Formula	Space group	Case	Method	Remark	Result
Cd2BiSbO6	R-3	-	SCAN+rVV10	-	mean electron mass 0.75 m_e
orthorhombic AlMgY	Imma	-	PBEsol	-	volume 22 Å³/atom
rhombohedral AuS2Y	R-3m	-	evGW0@PBEsol	-	calculated smallest direct gap 3.790 eV
orthorhombic Co3HfIn3Zn3Zr2	Imm2	under biaxial strain of +1% in the (001) plane	PBEsol	without LO-TO splitting	top optical phonon 232 cm-1
CsI2	C2/m	+1% biaxial strain in the (100) plane	r²SCAN	-	calculated smallest direct gap 1.909 eV
tetragonal GaIr2SiSr2	P4mm	with the lattice vectors of Sr2Ir2GaGe	r²SCAN	-	resistivity from phonons at 300 K (in the basal plane) 36.08 μΩ cm; resistivity from phonons at 300 K (along c) 29.11 μΩ cm; electron-phonon coupling constant λ 0.268; electrons' mean free path at 300 K 7.097 nm
tetragonal Ag2HfZr	P4mm	-	rev-vdW-DF2	-	density of states within about 0.2 eV of the Fermi level 0.547 states/eV per atom; mean Fermi velocity 4.758 10⁵ m/s
tetragonal Al2Co3Cu	P4mm	under biaxial strain of +1.5% in the (001) plane	PBEsol	-	density of states within about 0.2 eV of the Fermi level 0.705 states/eV per atom; spin polarisation near the Fermi level -32.42 %; largest spin moment on one atom 1.405 μB; energy relative to the unstrained cell 2.429 meV/atom; mean in-plane stress, positive in tension 2.241 GPa
tetragonal Ag8Al	I4/mmm	-	HSE06	-	energy of formation 0.0 eV/atom
tetragonal BCa3N3	P4/mmm	-	HSE06	-	calculated band gap 1.4 eV
VAu	P4/nmm	on the lattice of TiAu	N12	-	net moment 0.3 μB/atom
triclinic GeO12Se4Si	P-1	-	LDA	doubtful	mean electron mass 1.63 m_e